{"formula": "BN", "sg": "F-43m", "case": "C on N's site next to S on N's site, charge 0", "xc": "r²SCAN", "remark": "such values missed their lab check, which had only other elements", "initial-state B 1s core-level shift ΔEB with respect to the perfect crystal for the atom at 1.0 Å from the defect centre [eV]": -1.13, "B 1s binding-energy shift from the defect-free crystal in the initial-state approximation (average of 2 atoms 2.0 Å from the defect center) [eV]": -1.13, "B 1s binding-energy shift from the defect-free crystal in the initial-state approximation (average of 2 atoms 2.2 Å from the defect center) [eV]": 0.08, "initial-state B 1s core-level shift ΔEB with respect to the perfect crystal for the atom at 2.7 Å from the defect centre [eV]": -1.26, "initial-state B 1s core-level shift ΔEB with respect to the perfect crystal for the atom at 2.9 Å from the defect centre [eV]": 0.11}
{"formula": "cubic BAs", "sg": "F-43m", "case": "Si on B's site next to Si on B's site, charge 0", "xc": "r²SCAN", "remark": "such values missed their lab check, which had only other elements; one k-point can split like atoms by about 0.3 eV", "B 1s binding-energy shift from the defect-free crystal in the initial-state approximation (average of 2 atoms 3.0 Å from the defect center) [eV]": 0.01, "initial-state B 1s core-level shift ΔEB with respect to the perfect crystal for the atom at 3.3 Å from the defect centre [eV]": 0.07, "B 1s binding-energy shift from the defect-free crystal in the initial-state approximation (average of 4 atoms 3.8 Å from the defect center) [eV]": 0.11, "B 1s binding-energy shift from the defect-free crystal in the initial-state approximation (average of 2 atoms 4.5 Å from the defect center) [eV]": 0.11}